Simulation summary

r²SCAN run on Ga3ScO6 [#8], +3% biaxial strain parallel to (001), zero out-of-plane strain finished: avg. NN distance rNN = 1.897 angstrom, min. O–1NN distance = 1.827 angstrom, d_max from O to its first coordination shell = 2.088 angstrom
PBEsol run on Ba2CaWO6 [I4/m] finished: average electron effective mass = 0.81 m0
HSE06 run on NiO, two-dimensional structure, uniaxial ΔL/L0 = +1.6% along the in-plane direction orthogonal to a shortest lattice vector (remark: doubtful: this k-mesh is coarse for a metal) finished: vacuum work function = 4.96 eV
PBEsol run on Co2BaPAs [#107] finished: density of states N(E) averaged over approximately EF ± 0.2 eV = 0.871 states/eV per atom, spin polarization near the Fermi level = 21.88 %, largest on-site spin moment = 0.262 μ_B